1. dissociative ionization of gaseous Rh(CO)(NO) to Rh(NO)⁺ + CO + 2e⁻ by electron impact: ωB97M-V//ωB97X-D3(BJ) (remark: not checked against measurements; unsure, as CCSD(T) disagrees) 0 K thermochemical threshold energy 9.46 eV
2. reaction 1/2 [RhCl(PF3)2]2(g) + 4/3 AlH3(N(CH3)3)(g) → RhAl(s) + 1/3 AlCl3(g) + 4/3 N(CH3)3(g) + 2 PF3(g) + 2 H2(g): rev-vdW-DF2 (remark: this method missed its lab check, putting depositions too far uphill) ΔE$_{elec}$ of reaction -2.06 eV, ΔG at 200 °C with each gas at 1 bar -4.80 eV, ΔG at 300 °C with each gas at 1 bar -5.32 eV, ΔG at 400 °C with each gas at 1 bar -5.84 eV
3. diamond cubic Si, H interstitial adjacent to a monovacancy, net spin 0 μB at charge +1 and 1 μB at charge 0: DFT-r2SCAN (remark: such values missed their lab check) energy released on relaxing charge state +1 from the equilibrium geometry of charge state 0 to its own 0.12 eV, S$_{HR}$ in charge state +1, from the geometry of charge state 0 9.8, effective vibrational quantum ħΩ at charge +1 along the generalized coordinate Q between charge states +1 and 0 12 meV, energy released on relaxing charge state 0 from the equilibrium geometry of charge state +1 to its own 0.13 eV, S$_{HR}$ in charge state 0, from the geometry of charge state +1 11, effective vibrational quantum ħΩ at charge 0 along the generalized coordinate Q between charge states +1 and 0 12 meV
4. gas-phase dissociative electron attachment e⁻ + TMCTS → C3H13O4Si4⁻ (SMILES C[SiH]1O[SiH]O[SiH](C)O[SiH](C)O1) + CH3, parent molecule: 2,4,6,8-tetramethylcyclotetrasiloxane: B2GP-PLYP-D3(BJ)//ωB97X-D3(BJ) (remark: not checked against measurements) 0 K thermochemical threshold energy 2.49 eV
5. amorphous In-Zn oxide (In:Zn = 1:3), Zn atom (neighbours O at 1.82, 1.84 and 1.96 Å; nearest metal Zn at 2.68 Å; 2.73 Å from the defect) at an O vacancy (charge +2; the missing O was bonded to 1 In and 3 Zn; nearest metals In at 2.1 Å, Zn at 2.3 Å, Zn at 2.7 Å, Zn at 3.1 Å and Zn at 3.2 Å): DFT-r2SCAN (remark: not checked against measurements; a learned potential made the glass; without the cell's charged background, about 0.2 eV higher per unit of positive charge; with the core hole its sign may differ) initial-state chemical shift of the Zn 1s binding energy from its mean in the defect-free film 0.99 eV, initial-state contribution to the Zn 1s binding energy shift, referenced to the same atom with no defect present 1.30 eV
6. otherwise H-passivated (110) surface of Ge, band of the antisymmetric deformation of CH3 bonded to Si (2 modes per cell) at the reacting site after the step SiH3CH3(g) → SiH2CH3* + H* (at two bonded surface atoms (bare Ge and bare Ge)), 1.4 nm² cell: r²SCAN+rVV10 (remark: the product may have lower forms) intensity-weighted ⟨ν̃_harm⟩ 1439 1/cm, harmonic frequency ω of the deuterated analog (D for H) 1039 1/cm
7. C-type Y$_{2}$O$_{3}$, Y vacancy, charge -2, spin 1/2, on the Y site with 6 O at a mean 2.28 Å, about C1 symmetry: DFT-HSE06 (remark: this charge is never the stable one) total spin-up minus spin-down population of the O atoms 1.02 electrons, total spin-up minus spin-down population of the Y atoms -0.02 electrons
8. AlMe3 adsorbed on hydroxylated hexagonal La2O3(0001), with 10.0 OH per nm², coverage 0.83 per nm², intact: RPBE-D3//r²SCAN+rVV10 (remark: not checked against measurements; one of several forms of this termination; the surface is metastable, as it has a lower form; a bond of the surface opens) adsorption energy relative to half a TMA dimer in the gas phase -1.39 eV
9. butanal adsorbed on amorphous SiO2 with 2.1 OSiMe3 and 2.1 OH per nm², coverage 0.69 per nm², intact: r²SCAN+rVV10 (remark: not checked against measurements; one small patch, and a learned potential made the glass; the surface is metastable, as it has a lower form; at best metastable, as a reacted form is lower in r2SCAN+rVV10) adsorption energy E$_{ads}$ (negative = exothermic) -0.72 eV
10. CH$_{3}$CO* → CH$_{3}$* + CO* on W(110): optB88-vdW//rev-vdW-DF2 (remark: the same calculation in rev-vdW-DF2 missed its lab check) activation barrier relative to the adsorbed reactant 1.51 eV
11. the gas-phase dissociative ionization e⁻ + Cu(NMe2)2 → Cu(NMe2) + NMe2⁺ + 2 e⁻: ωB97M-V//ωB97X-D3(BJ) (remark: not checked against measurements; a ground state's spin is unsure; the ion is taken intact, though it has a lower isomer) 0 K thermochemical threshold energy 11.27 eV
12. amorphous InGaZnO4 of low density (4.75 g/cm³), In atom (bonded to 4 O; to 5 O without the defect; 2.44 Å from the defect) at an O vacancy holding two H (charge 0; as two H on metals; the missing O was bonded to 2 In and 1 Ga; nearest metals Ga at 1.7 Å, In at 2.0 Å, In at 2.4 Å, Ga at 3.3 Å and Zn at 3.8 Å): LAK on r²SCAN geometries (remark: such values missed their lab check, which had only other elements; a learned potential made the glass) quadrupole coupling constant C_Q of ¹¹⁵In -401 MHz